{"formula": "HfZr2S6", "sg": "P-31m, no. 162", "xc": "LDA", "remark": "doubtful: it includes the strain energy of another functional's geometry", "ΔHf [eV per atom]": -1.68}
{"formula": "Zn3SeC3", "sg": "P-6m2, no. 187", "xc": "PBEsol", "ΔHf [eV per atom]": 0.75}
{"formula": "Al3GaS4Te2", "sg": "Cm, no. 8", "xc": "r2SCAN", "ΔHf [eV per atom]": -0.87}
{"formula": "Zn3S2Se", "sg": "P63mc", "xc": "WC", "remark": "doubtful: it includes the strain energy of another functional's geometry", "ΔHf [eV per atom]": -0.73}
{"formula": "Sc3PtZn2", "sg": "P-3m1, no. 164", "xc": "PET-OMat-S (machine-learned potential)", "ΔHf [eV per atom]": -0.70}
{"formula": "ZrTiAg", "sg": "P4/nmm, no. 129", "xc": "MACE-MPA-0 (machine-learned potential)", "ΔHf [eV per atom]": -0.06}
{"formula": "BaSr3Mg4", "sg": "Im-3m, no. 229", "xc": "HSE06", "ΔHf [eV per atom]": -0.05}
{"formula": "Na2NbO3F", "sg": "I4mm, no. 107", "xc": "LDA", "remark": "doubtful: it includes the strain energy of another functional's geometry", "ΔHf [eV per atom]": -2.80}
{"formula": "Sn3TeSe8", "sg": "R-3m, no. 166", "xc": "r2SCAN+D3(BJ)", "ΔHf [eV per atom]": -0.32}
{"formula": "Ba6ZrSe5O3", "sg": "Fmm2, no. 42", "xc": "HSE06", "remark": "doubtful: it includes the strain energy of another functional's geometry", "ΔHf [eV per atom]": -2.36}
{"formula": "Ga4Al3As3Sb4", "sg": "R3m", "xc": "PBEsol", "ΔHf [eV per atom]": -0.19}
{"formula": "TiVGe", "sg": "I4/mmm, no. 139", "xc": "optB86b-vdW", "remark": "doubtful: it includes the strain energy of another functional's geometry", "ΔHf [eV per atom]": -0.60}
{"formula": "Na2KPO4", "sg": "I-42m, no. 121", "xc": "r2SCAN", "ΔHf [eV per atom]": -2.38}
{"formula": "YSc2InN", "sg": "P4/mmm, no. 123", "xc": "AM05", "ΔHf [eV per atom]": -1.22}
{"formula": "Pb4CdS3Se2", "sg": "I4mm, no. 107", "xc": "HSE06", "ΔHf [eV per atom]": -0.57}
{"formula": "Ni2Sn", "sg": "Fd-3m, no. 227", "xc": "SevenNet-0 (machine-learned potential)", "ΔHf [eV per atom]": -0.05}